According to r²SCAN, rhombohedral SbAsN<sub>6</sub> (R3) (+1.5% strain applied along the [11-20] axis) has a strain energy E<sub>s</sub> of 0.662 meV/atom and an axial stress under uniaxial loading (tensile positive) of 1.230 GPa.

According to r²SCAN, beta-MoSi<sub>2</sub> (+2.4% biaxial strain in (10-10), no Poisson relaxation) has a strain energy E<sub>s</sub> of 25.58 meV/atom and an average in-plane stress (σ<sub>xx</sub> + σ<sub>yy</sub>)/2 (tensile > 0) of 12.10 GPa.

According to PBEsol+D3(BJ), tetragonal MgZnO<sub>2</sub> (P4/mmm) (-0.5% strain applied along the [110] axis) has a strain energy E<sub>s</sub> of 0.238 meV/atom and an axial stress under uniaxial loading (tensile positive) of -1.692 GPa.

At the PET-OMat-S (machine-learned potential) level, monoclinic La<sub>4</sub>PAsSb<sub>2</sub> (P2/m) (-0.5% strain applied along the [001] axis) shows a strain energy E<sub>s</sub> of 0.154 meV/atom and an axial stress under uniaxial loading (tensile positive) of -0.317 GPa.